Simulation summary

| Formula | Symmetry | Functional | G [GPa] | E-modulus [GPa] | Lateral contraction ratio ν | Theoretical density [g/cm³] | Bulk modulus B [GPa] | Universal elastic anisotropy index |
|---|---|---|---|---|---|---|---|---|
| YbBr2 | Pbca | r²SCAN+rVV10 | 16.8 | 43.1 | 0.28 | 6.44 | 32.4 | 0.33 |
| Ni12ZrB6 | R-3m | DFT-r2SCAN | 94.7 | 250 | 0.32 | 7.82 | 234 | 0.55 |